Computed values

## Ba1 Ga3 Pt1 [I4mm]
DFT-r2SCAN results
Ba 5d contribution to N(E_F) in states per eV per Ba atom: 0.50
Pt 5d contribution to N(E_F) in states per eV per Pt atom: 0.27
Ga 4s contribution to N(E_F) in states per eV per Ga atom: 0.055
Ga 4p contribution to N(E_F) in states per eV per Ga atom: 0.40

## Al1 Au1 Ca1 Zn2 [Imm2]
DFT-r2SCAN results
CIELAB lightness: 88
CIE 1976 a* coordinate: -5
CIELAB b*: 13
CIELAB chroma: 14

## Ag2GaBO4 [I-4]
DFT-r2SCAN results
bulk elastic modulus: 153 GPa

## SrAu2Zn9 [I41/amd]
DFT-r2SCAN results
cell volume per atom: 16.7 Å^3/atom

## Al5 Fr1 S8 [C2/m]
DFT-r2SCAN results
average Bader volume of Fr: 33.9 Å^3
average Bader volume of Al: 4.8 Å^3
average Bader volume of S: 27.2 Å^3

## zirconium silicon selenide [P4/nmm]
DFT-HSE06 results
calculated band gap: 0.00 eV

## Br6 Mn1 Na2 Sr1 [R3]
r2SCAN+U+rVV10 results
basal-plane hole effective mass: 7.1 m0
hole mass parallel to the c-axis: 6.0 m0

## Rh1 Se6 Ta2 [C2/m]
r2SCAN+rVV10 results
formation energy from the elements: -0.78 eV atom⁻¹

## Cu1 Ir1 Zn2 [I4/mmm]
DFT-r2SCAN results
formation energy from the elements: -0.21 eV atom⁻¹

## Mg6 Sn1 Zn1 [Amm2]
DFT-r2SCAN results
electronic density of states at the Fermi level N(E_F): 0.36 per eV per atom

## LaPdCd [P-62m]
DFT-r2SCAN results
calculated band gap: 0.00 eV

## FeCo5Al6 [Cmmm]
DFT-r2SCAN results
ρλ along the worst axis: 22.0 ×10⁻¹⁶ Ω m²
spin polarization of the current: -12 %

## O3 Ru1 Tl1 [R-3]
r2SCAN+rVV10 results
mean net atomic charge of Tl from Bader analysis: 0.81 e
mean net atomic charge of Ru from Bader analysis: 2.08 e
mean net atomic charge of O from Bader analysis: -0.97 e

## Br8 Cs3 Pb1 Tl3 [R-3m]
r2SCAN+rVV10 results
n-type DOS effective mass: 0.56 m0
CB effective density of states at room temperature: 1.1e+19 cm^-3
energy separation to the next conduction band: 0.64 eV
hole effective mass m_p*: 2.4 m0
m_dh*: 4.5 m0
valence-band effective DOS at room temperature: 2.4e+20 cm^-3

## Br6 Cd1 Hf1 [P-31c]
r2SCAN+rVV10 results
cell volume per atom: 30.8 Å^3/atom

## B15 Ca1 Gd2 K7 O30 [R32], 155Gd Mössbauer resonance
DFT-r2SCAN results
gadolinium isomer shift δ_IS (rel. to source in SmPd3 matrix): 0.49 mm/s
Gd Mössbauer quadrupole coupling constant e²qQ: -1.86 mm/s
electric field gradient V_zz at Gd: -4.23 ×10²¹ V/m²
electric field gradient asymmetry η at the gadolinium nucleus: 0.00

## Br4 Cl4 Ga2 Pd1 [C2/m]
r2SCAN+rVV10 shifted to the HSE06 gap results
direct-transition absorption onset at α = 1 × 10⁴ cm⁻¹: 2.94 eV
calculated offset of the absorption onset above the band gap: 0.05 eV
direct-transition absorption onset at α = 10 × 10⁴ cm⁻¹: 3.83 eV
coefficient of direct absorption for 589 nm light: 0.00 per μm
ideal solar conversion efficiency of a 0.5 micron thick PV cell without phonon-assisted absorption: 3.2 %

## Mn6 O12 V1 [R-3]
r2SCAN+U results
electric field gradient V_zz at Mn: 1.41 ×10²¹ V/m²
electric field gradient asymmetry η at the manganese nucleus: 0.61
unsigned quadrupole coupling constant (QCC) of Mn: 11.2 MHz
highest NQR transition frequency for Mn: 3.16 MHz
electric field gradient V_zz at V: 0.62 ×10²¹ V/m²
electric field gradient asymmetry η at the vanadium nucleus: 0.00

## B3 Ca5 N6 [Im-3m]
DFT-r2SCAN results
B–N nearest-neighbor distance: 1.34 angstrom
Ca–N nearest-neighbor distance: 2.33 angstrom

## Cr5 K1 S8 [C2/m]
DFT-r2SCAN results
hole mass 14° off [10−1]: 0.69 m0
effective hole mass parallel to b: 2.2 m0

## Mo1 Pt2 [Cmcm]
DFT-r2SCAN results
CIELAB lightness: 85
CIE 1976 a* coordinate: -2
CIELAB b*: 0.00
CIELAB chroma: 2

## Mg1 Pt2 Sb2 Ti1 [I-42d]
r2SCAN shifted to the HSE06 gap results
calculated offset of the absorption onset above the band gap: 0.02 eV
direct-transition absorption onset at α = 10 × 10⁴ cm⁻¹: 1.38 eV
coefficient of direct absorption for 589 nm light: 40 per μm
ideal solar conversion efficiency of a 0.5 micron thick PV cell without phonon-assisted absorption: 31.2 %

## MgBr2·6H2O [C2/m]
r2SCAN+rVV10 results
formation energy relative to the convex hull: 0.0 meV atom⁻¹
energy of cohesion: 3.59 eV atom⁻¹
mass density: 2.18 g/cc
experiment: density 2 g/cm³ (monoclinic)

## La4Au2In5 [P2/m]
DFT-r2SCAN results
plasma frequency: 3.35 eV
v_F,rms: 3.99 ×10⁵ m/s
λ × ρ_0: 18.8 ×10⁻¹⁶ Ω m²
plasma frequency along the direction where it is lowest: 2.50 eV
maximum plasma frequency: 4.28 eV
best-axis ρλ: 12.4 ×10⁻¹⁶ Ω m²

## Li4 Mn3 S8 Ta1 [R-3m]
DFT-HSE06 results
calculated band gap: 0.00 eV

## Al1 La1 N1 Ni1 [P4/nmm]
DFT-r2SCAN results
ε_2 at 3 eV excluding the intraband (Drude) term: 8.4
ε_2 at 5 eV excluding the intraband (Drude) term: 6.5

## Fe3 Ir2 Rh3 [Pmmm]
DFT-r2SCAN results
formation energy from the elements: -0.11 eV atom⁻¹

## Li2RaMnV2O8 [P-3]
r2SCAN+U results
electric field gradient V_zz at Mn: -0.92 ×10²¹ V/m²
electric field gradient asymmetry η at the manganese nucleus: 0.01
unsigned quadrupole coupling constant (QCC) of Mn: 7.38 MHz
highest NQR transition frequency for Mn: 2.21 MHz
electric field gradient V_zz at V: 1.77 ×10²¹ V/m²
electric field gradient asymmetry η at the vanadium nucleus: 0.00

## Al1 Ge1 Po1 [R-3m]
r2SCAN+SOC results
r²SCAN bandgap including SOC: 0.07 eV

## La2PdCuAs2O2 [P-4m2]
DFT-r2SCAN results
La 5d contribution to N(E_F) in states per eV per La atom: 0.13
La 4f contribution to N(E_F) in states per eV per La atom: 0.055
Pd 4d contribution to N(E_F) in states per eV per Pd atom: 0.48
Cu 3d contribution to N(E_F) in states per eV per Cu atom: 0.27
As 4s contribution to N(E_F) in states per eV per As atom: 0.016
As 4p contribution to N(E_F) in states per eV per As atom: 0.74

## SrYCuTe3 [P21/m]
r2SCAN+rVV10 results
electric field gradient V_zz at Cu: 1.51 ×10²¹ V/m²
electric field gradient asymmetry η at the copper nucleus: 0.02
unsigned quadrupole coupling constant (QCC) of Cu: 8.04 MHz
highest NQR transition frequency for Cu: 4.02 MHz

## Co1 Cr1 H1 [Pmma]
DFT-r2SCAN results
ρλ along the worst axis: 26.5 ×10⁻¹⁶ Ω m²